compound  space group  functional  result
hexagonal Ga2RhY6  P-62m  r2SCAN  G-modulus 27.0 GPa; Young's modulus E 71.2 GPa; Poisson's coefficient ν 0.32; mass per unit volume 5.57 g/cm³; B 64.7 GPa; universal anisotropy factor A_U 0.58
cubic PtIrMg2  Fm-3m  r2SCAN  Bader volume averaged over Mg sites 4.8 Å^3; Bader volume averaged over Ir sites 25.2 Å^3; Bader volume averaged over Pt sites 24.9 Å^3
rhombohedral CeAg2NaBr6  R3  r2SCAN+U  magnetic moment 0.10 μ_B/atom
monoclinic NpBiBr6  C2/m  r2SCAN+rVV10  effective mass of electrons in the layer plane 0.58 m₀; DOS effective mass m_d* of the conduction band 1.9 m₀; N_c at 300 K 6.4e+19 cm⁻³; separation between the lowest conduction band and the next one of the same spin 0.14 eV; separation between the spin-up and spin-down conduction band minima 0.21 eV; hole mass 1.7 m₀
monoclinic Bi2Cs5Te5  C2/m  r2SCAN+rVV10  Fermi-level density of states g(E_F) in the presence of SOC 0.10 per eV per atom
orthorhombic KFr3H4  Cmmm  r2SCAN+rVV10 shifted to the HSE06 gap  computed absorption onset relative to the band gap 0.24 eV; direct absorption edge (α = 10 μm⁻¹) 3.71 eV; direct absorption coefficient at 589 nm 0.00 per μm; η_max of an ideal 0.5 μm thick solar cell (direct transitions only) 6.8 %
monoclinic InAuSr2  P21/m  r2SCAN  interband part of Im ε(ω) at a photon energy of 0.5 eV 56; interband part of Im ε(ω) at a photon energy of 0.75 eV 41; interband part of Im ε(ω) at a photon energy of 1 eV 35; interband part of Im ε(ω) at a photon energy of 1.25 eV 21; interband part of Im ε(ω) at a photon energy of 1.5 eV 17; interband part of Im ε(ω) at a photon energy of 2 eV 7.9
rhombohedral AgPd2NiSc4  R-3m  r2SCAN  interband part of Im ε(ω) at a photon energy of 0.5 eV 39; interband part of Im ε(ω) at a photon energy of 0.75 eV 13; interband part of Im ε(ω) at a photon energy of 1 eV 14; interband part of Im ε(ω) at a photon energy of 1.25 eV 9.4; interband part of Im ε(ω) at a photon energy of 1.5 eV 5.9; interband part of Im ε(ω) at a photon energy of 2 eV 6.8
orthorhombic InCuY2Te4  Cmcm  r2SCAN+rVV10  Bader volume averaged over Y sites 16.4 Å^3; Bader volume averaged over Cu sites 16.0 Å^3; Bader volume averaged over In sites 28.1 Å^3; Bader volume averaged over Te sites 40.9 Å^3
orthorhombic RhCr2Te4  Fdd2  r2SCAN  Fermi-level density of states g(E_F) in the presence of SOC 0.36 per eV per atom
tetragonal TaNiO4  I41md  r2SCAN+U  elastic constant C11 372 GPa; elastic constant C12 33.3 GPa; elastic constant C13 136 GPa; elastic constant C33 378 GPa; elastic constant C44 100 GPa; elastic constant C66 37.3 GPa
monoclinic Np2LiRb2S6  C2/m  r2SCAN+rVV10  absolute value of the nuclear quadrupole coupling constant of lithium 0.032 MHz; highest-frequency Li NQR line 0.016 MHz